AlPO4 [I-4], (100) surface, 5.1 Å film | HSE06@PBE | calculated lowest direct band-gap energy E<sub>dir</sub>: 7.311 eV
W<sub>3</sub>S<sub>5</sub>Te [No. 8] | LDA | calculated lowest direct band-gap energy E<sub>dir</sub>: 1.563 eV
ZnTe (zinc telluride) [No. 216], (110) slab, 10.7 Å thick film | PBEsol | calculated lowest direct band-gap energy E<sub>dir</sub>: 1.723 eV; vs experiment: bulk ZnTe (F-43m): band gap = 2.26 eV (bulk)
ZrPtS<sub>2</sub>Se<sub>2</sub> [No. 6], free-standing 2D crystal, 2-layer-thick film | PBE0@PBE | calculated lowest direct band-gap energy E<sub>dir</sub>: 2.210 eV
ZrO<sub>2</sub> (zirconium oxide), slab model of the (100) surface, with a thickness of about 7 Å | rev-vdW-DF2 | calculated lowest direct band-gap energy E<sub>dir</sub>: 3.458 eV
B<sub>2</sub>NP(11-20) surface [No. 160], 7.2 Å thick film | optB88-vdW | calculated lowest direct band-gap energy E<sub>dir</sub>: 0.926 eV
GeSi<sub>3</sub> [No. 160] | HSE06@PBE | calculated lowest direct band-gap energy E<sub>dir</sub>: 1.790 eV
Ge<sub>3</sub>Si [No. 115] | AM05 | calculated lowest direct band-gap energy E<sub>dir</sub>: 0.484 eV